formula & space group & case & method & remark & result & observed \\
\hline
VN(110) surface & I4₁md, no. 109 & 4.7 Å film & LDA & - & conduction band minimum below the vacuum level 3.70 eV & - \\
ordered InSn₀.₅Ge₀.₅Te₂ & P2/m, no. 10 & neutral Ge-site vacancy, 32-atom cell, from the pure elements & r2SCAN & - & formation enthalpy -0.32 eV & - \\
monoclinic ZnMoO₄(001) surface & - & 9.7 Å film & r²SCAN+rVV10 & - & surface formation energy 1.10 J m-2 & - \\
Pt₂CuAl & Pmmm, no. 47 & - & r2SCAN & - & cell length a 2.835 Å; length of lattice vector b 3.440 Å; cell length c 5.639 Å & - \\
monoclinic InVO₄ & C2/m, no. 12 & substitutional Tl on the In site (site 1 of 2), 1 in 4 & DSH & - & theoretical largest gap near EF 5.558 eV; theoretical energy gap between occupied and unoccupied states 5.558 eV & - \\
Tl3AsS3 & R3m & Sn substituting for As, under +1.6% of biaxial strain in the (0001) plane, 1 in 4 & PBEsol & - & cell length a 9.598 Å; cell length c 6.879 Å; mean distance between the dopant and its 3 nearest neighbours 2.455 Å; relative change in volume per atom 0.458 % & - \\
In & P4₁32, no. 213 & - & r2SCAN & - & cell length a 8.156 Å; theoretical density 7.029 g/cm3; average distance from each atom to its closest neighbor 3.199 Å; minimum distance between any two atoms 3.199 Å & In (distorted ccp, I4/mmm): density 7.31 g/cm³ \\
ScTiSi(001) surface & P4/nmm, no. 129 & 7.2 Å film & WC & - & N(E) within ~0.2 eV of EF 0.811 states/eV per atom & - \\
CaPuO₄(112̄0) surface & R3̄m, no. 166 & 5.8 Å film & HSE06 & doubtful & conduction band minimum below the vacuum level 5.43 eV & - \\
URuGa & P-62m & - & LDA & - & N(E) within ~0.2 eV of EF 1.891 states/eV per atom; spin polarization P close to the Fermi level 47.34 %; largest atomic spin magnetic moment 1.124 μ_B & - \\
Ti₆Al₇ & R3̄m, no. 166 & substitutional Zn on the Al site (6-fold site), 1 in 28 & r2SCAN & - & cell length a 5.136 Å; cell length c 27.30 Å; mean distance between the dopant and its 6 nearest neighbours 2.564 Å; relative change in volume per atom -0.258 % & - \\
Pb₂CdSe₂Te(010) surface & Immm, no. 71 & 6.1 Å film & MS-B86bl & - & IP 4.39 eV & - \\
YZr₃Al₈ & P3m1, no. 156 & substitutional vanadium on the Zr site (next to 12 Al, 3 Y and 1 Zr), 1 in 9 & HSE06 & doubtful: it includes the strain energy of another functional's geometry & substitution energy 0.79 eV & - \\
Ti₂NbSn & Fm3̄m, no. 225 & substitutional As on the Sn site, 1 in 8 & r²SCAN+D3(BJ) & - & substitution energy -0.35 eV & - \\
TaTi2O6 & P42/mnm & (001) surface, 4.5 Å film & r²SCAN+D3(BJ)-ATM & - & magnetic moment 0.11 Bohr magnetons per atom & - \\
Sc3AgIn2 & P4/mmm & neutral Ag vacancy, 24-atom cell & HSE06 & - & N(E) within ~0.4 eV of EF 0.535 states/eV per atom & - \\